{"formula": "Si(100)-(2×1), with one H on each dimer atom, carrying the product of Mo(cht)(CO)3 → Mo(cht)(CO)2* + CO", "case": "reaction Mo(cht)(CO)2* + H2 → MoH(CO)2(cht·H)* (and then MoC9H10O2 leaves to the gas), 1.18 nm² cell", "xc": "HSE06-D3(BJ)//r2SCAN+rVV10", "remark": "not checked against measurements", "barrier height measured from the adsorbed state [eV]": 1.25, "energy of the transition state with respect to the separated reactants [eV]": 1.18, "reaction energy before product desorption, relative to the separated reactants [eV]": 0.50, "reaction energy to the fully separated products, referenced to the separated reactants [eV]": 1.15, "desorption energy E_des of the gas-phase product [eV]": 0.65}
{"formula": "amorphous Si3N4 with 4.3 NH2 and 4.3 NH per nm²", "case": "bis(1-dimethylamino-2-propoxo)nickel adsorbed, 2.33 nm² cell, gas at 10 Pa", "xc": "transition-state theory on optB88-vdW//r2SCAN+rVV10", "remark": "not checked against measurements; a lower, reacted state exists; one patch of a glass that a learned potential made; the slab has a lower form", "log10 of the equilibrium fractional coverage by the intact molecule at 250 °C, ignoring reactions": -2.3}
{"formula": "amorphous HfO2 with 6.7 OH/nm²", "case": "reaction O-H* + Mo(NtBu)2(NMe2)2 → O-Mo(NtBu)2(NMe2)* + HNMe2 (Mo(NtBu)2(NMe2)2 = bis(tert-butylimido)bis(dimethylamido)molybdenum), A = 2.39 nm² per cell", "xc": "HSE06-D3(BJ)//r2SCAN+rVV10", "remark": "not checked against measurements; one patch of a glass that a learned potential made", "reaction energy before product desorption, relative to the separated reactants [eV]": -2.45, "reaction energy to the fully separated products, referenced to the separated reactants [eV]": -1.58, "desorption energy E_des of the gas-phase product [eV]": 0.87}
{"formula": "TiN(100) (clean surface)", "case": "reaction Ir(acac)3 → IrC5H7O2* + C5H7O2* + C5H7O2* (in which further bonds part too; Ir(acac)3 = tris(acetylacetonato)iridium), A = 1.78 nm² per cell", "xc": "optB88-vdW//r2SCAN+rVV10", "remark": "r2SCAN+rVV10 missed its lab check on barriers; a structure isn't fully relaxed; the adsorbed molecule has a nearly broken bond", "barrier height measured from the adsorbed state [eV]": 0.16}
{"formula": "w-CoO(0001) with a bridging OH density of 5.7 × 10¹⁴ cm⁻² (Co native oxide model)", "case": "reaction O-H* + Ru(cymene)(chd) → O-Ru(cymene)(chd·H)* (Ru(cymene)(chd) = (1,3-cyclohexadiene)(p-cymene)ruthenium), A = 1.40 nm² per cell", "xc": "optB88-vdW//r2SCAN+rVV10", "remark": "r2SCAN+rVV10 missed its lab check on barriers; a lower path may exist; this method nearly closes the oxide's gap", "barrier height measured from the adsorbed state [eV]": 0.95, "energy of the transition state with respect to the separated reactants [eV]": -0.36}
{"formula": "low-cristobalite SiO2(101) carrying 4.9 single (non-geminal) silanols per nm²", "case": "reaction O-H* + Ru(PhEt)(Et-chd) → O-Ru(PhEt)(Et-chd·H)* (Ru(PhEt)(Et-chd) = (1-ethyl-1,4-cyclohexadiene)(ethylbenzene)ruthenium), 1.63 nm² supercell, gas pressure 10 Pa", "xc": "transition-state theory on HSE06-D3(BJ)//r2SCAN+rVV10", "remark": "r2SCAN+rVV10 missed its lab check on sticking probabilities; a lower path may exist", "Arrhenius Ea of the reaction from the adsorbed state at 250 °C [eV]": 1.13, "common logarithm of the forward reaction rate coefficient (per second, from the adsorbed state) at 250 °C": 1.6, "log10(k_rev/s⁻¹) at 250 °C": 8.6, "log10 of the forward rate per site in s⁻¹ at 250 °C, ignoring the reverse reaction": -3.9}
{"formula": "bare Cu(111) surface", "case": "reaction C8H18O3P* → C8H17* + HO3P* at a full inhibitor layer of octylphosphonic acid (bound by OctPO3H2 → PC8H18O3* + ½ H2; 5.4 per nm²), A = 1.48 nm² per cell", "xc": "r2SCAN+rVV10", "remark": "a surface atom is also pulled from its site; an unconfirmed saddle; other bonds change too", "dTS(P–C) of the bond cleaved in the reaction [Å]": 2.55, "lower limit of the transition-state imaginary frequency [cm^-1]": 68}
{"formula": "H-passivated Ge(100)-2×1 with each dimer atom bonded to one H", "case": "reaction Ge-H* + MoF6 → Ge-F* + MoHF5, 1.28 nm² supercell, gas pressure 10 Pa", "xc": "transition-state theory on optB88-vdW//r2SCAN+rVV10", "remark": "r2SCAN+rVV10 missed its lab check on sticking probabilities; a higher saddle may lie on the way; the path was followed in a higher electronic state", "log10(k_rev/s⁻¹) at 250 °C": 11.4, "log10 of the fraction of impinging molecules that react at 250 °C": -7.6}
{"formula": "TiC(100) (clean surface)", "case": "reaction HfCp(NMe2)3 → Hf(C5H5)(NMe2)2* + NMe2* (HfCp(NMe2)3 = (cyclopentadienyl)tris(dimethylamido)hafnium), 1.21 nm² supercell, gas pressure 10 Pa", "xc": "transition-state theory on optB88-vdW//r2SCAN+rVV10", "remark": "r2SCAN+rVV10 missed its lab check on sticking probabilities; a higher saddle may lie on the way; crowded by its periodic images; the saddle covers only part of the step; the saddle may be that of another motion", "Arrhenius Ea of the reaction from the adsorbed state at 250 °C [eV]": 0.45, "common logarithm of the forward reaction rate coefficient (per second, from the adsorbed state) at 250 °C": 8.4, "log10(k_rev/s⁻¹) at 250 °C": 7.1, "log10 of the forward rate per site in s⁻¹ at 250 °C, ignoring the reverse reaction": 3.4}
{"formula": "bare Pt(111)", "case": "reaction Ru(EtCp)(NC4H4) → Ru(NC4H4)* + EtCp* (Ru(EtCp)(NC4H4) = (ethylcyclopentadienyl)(pyrrolyl)ruthenium), 1.07 nm² cell", "xc": "RPBE//r2SCAN+rVV10", "remark": "r2SCAN+rVV10 missed its lab check on barriers; crowded by its periodic images; its electronic state is in doubt", "energy of the transition state with respect to the separated reactants [eV]": 1.40, "greatest barrier out of a local minimum on the reaction path [eV]": 0.64}
{"formula": "bare C54-TiSi2(001)", "case": "reaction Hf(MeCp)2Me(OMe) → Hf(MeCp)2(OMe)* + Me* (Hf(MeCp)2Me(OMe) = methoxo(methyl)bis(methylcyclopentadienyl)hafnium), 1.57 nm² cell", "xc": "optB88-vdW//r2SCAN+rVV10", "remark": "r2SCAN+rVV10 missed its lab check on barriers; a lower, reacted state exists; the saddle may be that of another motion; the slab has a lower form", "barrier height measured from the adsorbed state [eV]": 0.30}
{"formula": "bare Ru(0001) surface", "case": "bis(hexafluoroacetylacetonato)copper adsorbed on a full inhibitor layer of aniline (bound by aniline → C6H6N* + ½ H2; 1.9 per nm²), A = 1.57 nm² per cell", "xc": "r2SCAN+rVV10", "remark": "not checked against measurements", "non-dissociative adsorption energy (negative if bound) [eV]": -2.24}
{"formula": "amorphous Al2O3 with 7.2 OH/nm²", "case": "reaction O-H* + MoO2Cl2 → O-MoO2Cl* + HCl at a full inhibitor layer of butylsilane (bound by SiH3(nBu) + H* → SiC4H11* + H2; 2.7 per nm²), less one molecule per cell,, 1.11 nm² supercell, gas pressure 10 Pa", "xc": "transition-state theory on optB88-vdW//r2SCAN+rVV10", "remark": "not checked against measurements; a higher saddle may lie on the way; an unconfirmed saddle; one patch of a glass that a learned potential made; the separated products may be too high; the slab has a lower form; with estimated vibrations", "log10 of the net turnover frequency in s⁻¹ at 250 °C, neglecting competing reactions": 2.3, "log10 of the net turnover frequency in s⁻¹ at 400 °C, neglecting competing reactions": 1.6, "log10 of the net turnover frequency in s⁻¹ at 550 °C, neglecting competing reactions": 1.1}
{"formula": "W(110) + (2×1)-O(3-fold hollow) at θ = 1/2", "case": "inhibitor layer of butanethiol (bound by BuSH → C4H9S* + ½ H2), A = 1.70 nm² per cell", "xc": "r2SCAN+rVV10", "remark": "this method missed its lab check on layers' densities and losses", "saturation coverage, until sites run out or further molecules gain over 1.3 eV less than the first [molecules per nm²]": 5.3}
{"formula": "bare cubic TaN(100), distorted", "case": "reaction MoO2Br2 → MoOBr2* + O*, 1.54 nm² cell", "xc": "r2SCAN+rVV10", "remark": "its electronic state is in doubt; other bonds change too; the ideal slab's distortion is peculiar to this cell; the saddle may be that of another motion", "dTS(Mo–O) of the bond cleaved in the reaction [Å]": 3.13, "lower limit of the transition-state imaginary frequency [cm^-1]": 119}
{"formula": "bare Mo(110) surface", "case": "MoF6 adsorbed on a full inhibitor layer of 3-hexyne (bound by hexyne → C6H9* + ½ H2; 3.3 per nm²), 1.54 nm² supercell, gas pressure 10 Pa", "xc": "transition-state theory on rev-vdW-DF2//r2SCAN+rVV10", "remark": "not checked against measurements; it binds more strongly between the inhibitors; the adsorbed precursor is ionized, so this holds only at about one per cell; with estimated vibrations", "log10 of the equilibrium fractional coverage by the intact molecule at 400 °C, ignoring reactions": -3.2}